SiCN₂ [Pmn2₁, No. 31]
functional: r2SCAN
largest C–ligand distance in the first coordination shell: 1.556 Å

LiAgGa₂S₄ [I-42m, No. 121], +2.4% biaxial strain in the (001) plane
functional: HSE06
ε⊥ (normal to the (001) plane): -2.563 %

TaNbCu₃Al₃ [P4mm, No. 99], -1.5% biaxial strain in the (001) plane
functional: mBEEF
cell volume per atom: 14 Å³ per atom

ZnCd3Te3S [Cm]
functional: PBEsol
remark: doubtful
orientationally averaged electronic relative permittivity εr,∞: 8.601
directionally averaged long-wavelength refractive index: 2.933

ScPdCuGe₂ [I-4m2, No. 119]
functional: SevenNet-l3i5 (machine-learned potential)
incompressibility: 111 GPa

GaVO₄ [C2/m, No. 12]
functional: M05-2X
calculated direct band gap: 7.218 eV

InGa₅As₆ [P31m, No. 157]
functional: r2SCAN
remark: without LO-TO splitting
highest-frequency Γ mode without LO–TO splitting: 270 cm^-1

SnPtS₂Te₂ [P2/m, No. 10], -2.4% uniaxial strain along [100]
functional: rVV10
remark: doubtful: it relaxed to a cell whose proportions differ from the given one's by over 8%
electronic DOS in a window of about ±0.2 eV centered on the Fermi energy: 0.276 states/eV per atom
total energy per atom referenced to zero strain: 1.097 meV atom⁻¹
σ_uniaxial (tensile > 0): -0.543 GPa

MgZn₄S₄Se [R3m, No. 160], +3% biaxial strain in the (0001) plane, other dimensions held
functional: r2SCAN
low-frequency dielectric constant: 9

RuPt [P4/mmm, No. 123]
functional: HSE06
cell volume per atom: 14 Å³ per atom

Sr₂MnTeO₆ [I4/m, No. 87]
functional: PBEsol
remark: not the ground state
max. atomic spin moment ms: 4.074 Bohr magnetons

CoAuIn [Imma, No. 74]
functional: r2SCAN
incompressibility: 123 GPa

GaAl2PSb2 [P3m1], +3.6% biaxial strain in the (0001) plane, other dimensions held
functional: PET-OMAD-S (machine-learned potential)
total energy per atom referenced to zero strain: 25.52 meV atom⁻¹
⟨σ∥⟩ (tension positive): 4.049 GPa

Cs2RbI3 [P-3m1], on the lattice of Cs2RbBr3
functional: HSE06+BSE
refractive index at λ = 589 nm from the Bethe–Salpeter equation: 1.970

Cs2AcLaTeS3 [Pm], on the lattice of Cs2AcLaSeS3
functional: PBEsol0
calculated energy band gap: 3.2 eV

K₂AuBr₂Cl₂ [Cmmm, No. 65]
functional: MS-PBEl
formation energy from the elements: -1.2 eV per atom